Calculated properties

| crystal | space group | theory | remark | result |
|---|---|---|---|---|
| RbSmTe2 | R-3m, no. 166 | DFT (PBE) | 4f moments left out | total magnetic moment per atom 0.00 μ_B/atom |
| La2CuBr | R-3m | r2SCAN meta-GGA | - | maximum local magnetic moment 0.19 Bohr magnetons; μ_0M_s 0.05 T; magnitude of the spin polarization at the Fermi level 38 %; min(E_non-FM) − EFM 0.0 meV per magnetic atom |
| CCoTa2 MAX phase | - | r2SCAN meta-GGA | - | maximum local magnetic moment 1.53 Bohr magnetons; μ_0M_s 0.00 T; magnitude of the spin polarization at the Fermi level 0.0 %; min(E_non-FM) − EFM -37 meV per magnetic atom |
| LaAuGe | P-6m2 | r2SCAN meta-GGA | - | density 9.36 g cm⁻³; E_compound − E_competing phases 30 meV/atom; atomization energy per atom 4.69 eV atom⁻¹; D(EF) 0.61 per eV per atom |